crystal, space group, method, elastic constant (C11) [GPa], elastic constant (C12) [GPa], elastic constant (C13) [GPa], elastic constant (C33) [GPa], elastic constant (C44) [GPa], elastic constant (C66) [GPa]
BaIrPtGa₂, P4/nmm, r2SCAN, 151, 68.2, 71.9, 119, 40.0, 34.0